Simulation summary

crystal	space group	system	functional	remark	result
beta-Si3N4	P63/m	Pd on Si's site, net spin 2 μB at charge 0 and 3 μB at charge -1	HISS	the spin is unsure; such barriers missed their lab check, and real ones can be far lower	classical capture barrier from the configuration-coordinate curves (hole capture at charge -1) 0.46 eV; Marcus capture barrier (hole capture at charge -1) 0.22 eV
Zn(C$_2$H$_5$)$_2$_ads + MoF$_5$_ads → Zn(C$_2$H$_5$)$_2$F_ads + MoF$_4$_ads over Mo(110)	-	-	harmonic transition-state theory on r2SCAN+rVV10//rev-vdW-DF2	the same calculation in rev-vdW-DF2 missed its lab check on barriers; a bond is so stretched that an adsorbate may be little more than its pieces; no saddle, as the path falls straight to the products	log10 of the backward rate constant in s⁻¹ (300 °C, per site at unit coverages) 8.3
ε-HfH$_2$	#139	-	RPBE + Boltzmann transport with electron-phonon scattering	the same calculation in r2SCAN missed its lab check on Hall coefficients for a constant mean free path	ordinary weak-field Hall coefficient at 295 K (negative if electron-like) (field along a) -5.93 ×10⁻¹⁰ m³/C; ordinary weak-field Hall coefficient at 295 K (negative if electron-like) (field along c) -12.0 ×10⁻¹⁰ m³/C; ordinary weak-field Hall coefficient at 295 K (negative if electron-like) (averaged over directions) -7.97 ×10⁻¹⁰ m³/C; phonon-limited Hall mobility at 295 K (from the means over directions) 57 cm²/(V s)
gas-phase dissociative electron attachment e⁻ + InMe2Cl → InMe2⁻ + Cl	-	-	B2GP-PLYP-D3(BJ)//ωB97X-D3(BJ)	not checked against measurements	thermochemical threshold energy at 0 K 3.06 eV
4H-SiC (P63mc) with a substitutional B concentration of 1.0×10²¹/cm³ (2.08% of Si lattice sites)	-	neutral dopant in a periodic supercell, hexagonal site with 4 C neighbors, undoped r2SCAN lattice parameters, 3m site symmetry, without SOC	DFT-r2SCAN	not checked against measurements; another form is close in energy, and other methods may prefer it	shift of the valence band edge on doping (aligned at the host's cores) 0.113 eV; spectral weight kept by the valence band edge 96 %; share of the valence band edge on B 1.1 %; shift of the conduction band edge on doping (aligned at the host's cores) 0.087 eV; spectral weight kept by the conduction band edge 99 %; share of the conduction band edge on B 0.1 %
H/Si(001)-(2×1) with rebonded SB-type steps	-	reaction PH3(g) + H* → PH2* + H2(g) (exchange with a surface group; the two bonds swap partners) at a surface Si atom that is rebonded to a step, in-plane supercell area 4.73 nm²	r2SCAN+rVV10	-	P-Si distance at the transition state (a bond that the reaction forms) 2.33 Å; H-H distance at the transition state (a bond that the reaction forms) 1.25 Å; P-H distance at the transition state (a bond that the reaction breaks) 1.54 Å; Si-H distance at the transition state (a bond that the reaction breaks) 1.79 Å; lower bound on the transition state's imaginary frequency 1373 cm-1
baddeleyite (ZrO$_2$)	-	magnesium–carbon defect pair (Mg$_{\mathrm{Zr}}$–C$_{\mathrm{O}}$), charge +4, at a 3-fold site of O, C1 symmetry, local vibrational mode: the highest of 3	DFT-r2SCAN	-	share of the mode's kinetic energy (on the defect's C) 0.72; share of the mode's kinetic energy (on an O 1.26 Å from the defect's C) 0.18; share of the mode's kinetic energy (on an O 1.27 Å from the defect's C) 0.09
the gas-phase oxidative addition Rh(acac)(CO) + CH3CH2I → Rh(C2H5)(acac)I(CO)	-	acac: acetylacetonate	ωB97M-V//ωB97X-D3(BJ)	this method missed its lab check on transition metals' reaction enthalpies	reaction enthalpy at 298 K -158.4 kJ/mol; Gibbs energy of reaction at 100 °C and 1 bar -88.8 kJ/mol; Gibbs energy of reaction at 200 °C and 1 bar -69.5 kJ/mol; Gibbs energy of reaction at 300 °C and 1 bar -50.3 kJ/mol; Gibbs energy of reaction at 400 °C and 1 bar -31.1 kJ/mol
two-atom system of uncharged Mg and K in free space	-	most stable electronic state found	scalar-relativistic r2SCAN	-	energy of the next electron configuration found above the lowest (3.25 Å apart) 0.54 eV; energy of the next electron configuration found above the lowest (3.5 Å apart) 0.68 eV
bare TiN(100)	-	(cyclopentadienyl)tris(dimethylamido)hafnium adsorbed, 1.16 nm² cell	transition-state theory on r2SCAN+rVV10	not checked against measurements; crowded by its periodic images	Arrhenius activation energy of molecular desorption (250 °C) 2.00 eV; log10 of the prefactor of molecular desorption in s⁻¹ (250 °C) 23.2; log10 of the rate constant of molecular desorption in s⁻¹ (150 °C) -0.7; log10 of the rate constant of molecular desorption in s⁻¹ (250 °C) 3.9; log10 of the rate constant of molecular desorption in s⁻¹ (350 °C) 7.0; log10 of the rate constant of molecular desorption in s⁻¹ (450 °C) 9.2
Li-P co-doped wurtzite GaN with 4.17% Li and 4.17% P on the cation sites	-	no applied stress, one SQS realization with cell contents Ga$_{44}$Li$_2$P$_2$N$_{48}$	r2SCAN+rVV10	-	effective coordination number of Ga 3.9; mean bond length of Ga 1.938 Å; effective coordination number of Li 3.9; mean bond length of Li 2.018 Å; effective coordination number of P 4.0; mean bond length of P 1.687 Å
gaseous Ni(C2H5)Cp	-	-	ωB97M-V//ωB97X-D3(BJ)	-	energy of the triplet relative to the singlet 7.3 kJ/mol